Q: What does r2SCAN meta-GGA give for AlHf2N MAX phase?
A: The E_f is -1.17 eV/atom.

Task: estimate the r2SCAN meta-GGA result for Sc2In2Te3Se in R3m.
Answer: density 5.49 g cm⁻³, energy relative to competing phases 55 meV/atom, cohesive energy 3.85 eV/atom and DOS at E_F 0.06 per eV per atom

Task: estimate the r2SCAN meta-GGA result for the (111) facet of L12 CuNi3.
Answer: surface energy 1.98 J/m2

Q: What does r2SCAN meta-GGA give for Zn3Pt3TiHf2 in No. 194?
A: The density is 13.66 g cm⁻³, the energy relative to competing phases is 72 meV/atom, the cohesive energy is 5.11 eV/atom and the DOS at E_F is 0.35 per eV per atom.